{"formula": "Al6N5P", "sg": "P3m1", "case": "neutral lithium at an interstitial site, 36-atom host supercell", "xc": "GGA-PBEsol", "density of states within about 0.4 eV of the Fermi level [states/eV per atom]": 0.140}
{"formula": "TaNb2V3N6", "sg": "P-6", "xc": "GGA-PBE", "remark": "doubtful: it includes the strain energy of another functional's geometry", "formation energy [eV per atom]": -1.1}
{"formula": "ZrTiSe4", "sg": "P2/m", "case": "isolated sheet, 2 monolayers", "xc": "PBE+D3(BJ)", "remark": "doubtful", "density of states within about 0.2 eV of the Fermi level [states/eV per atom]": 0.167}
{"formula": "CaCdI4", "sg": "P2/m", "case": "sheet, 1 layer", "xc": "PBE+D3", "remark": "doubtful: it includes the strain energy of another functional's geometry", "formation energy [eV per atom]": -1.4}
{"formula": "rhombohedral ZnIn2S4", "case": "antimony atom occupying a sulfur lattice site (next to 3 In), doped with 6.25% antimony", "xc": "r2SCAN+D3(BJ)", "remark": "doubtful: the moment doesn't fit the electron count, so bands are partly filled on this k-mesh", "net spin moment of the cell [μB]": 0.780, "largest spin moment on one atom [μB]": 0.128}
{"formula": "orthorhombic SrHfO3", "sg": "Pnma", "xc": "PET-MAD-S 1.6+D3(BJ) (machine-learned potential)", "volume [Å³ per atom]": 14}
{"formula": "Heusler MnNi2Sb(110) surface", "sg": "Fm-3m", "case": "t_film = 4.2 Å", "xc": "RPBE", "density of states within about 0.2 eV of the Fermi level [states/eV per atom]": 0.754, "spin polarisation near the Fermi level [%]": -34.01, "largest spin moment on one atom [μB]": 4.194}
{"formula": "GaAl2As3", "sg": "P3m1", "case": "neutral gallium monovacancy, +1% biaxial strain in the (0001) plane (cubic {111}), 54-atom supercell, referenced to the pure elements", "xc": "GGA-PBEsol", "remark": "doubtful", "formation energy [eV]": 3.6}